coesite (SiO2) (C2/c), -1.6% biaxial strain in the (010) plane by G0W0+BSE -> RI at 589 nm (incl. excitons) 1.608 [expt.: unstrained SiO2 (coesite, C2/c): refractive index = 1.59 (mean of principal indices)]